Simulation summary

step ZrF4* + SiI3* → ZrF3* + SiFI3* on the Si-terminated (021) facet of ZrSi2 (axes c < a < b) / harmonic transition-state theory on r²SCAN+rVV10//rev-vdW-DF2 (remark: the same calculation in rev-vdW-DF2 missed its lab check on barriers; further bonds break past the saddle) / log10 of the forward rate constant in s⁻¹ at 200 °C, per site at unit coverages: 2.7 / log10 of the forward rate constant in s⁻¹ at 300 °C, per site at unit coverages: 4.5 / log10 of the forward rate constant in s⁻¹ at 400 °C, per site at unit coverages: 5.9 / 300 °C reverse rate constant per site at unit coverages, log10(k/s⁻¹): 12.8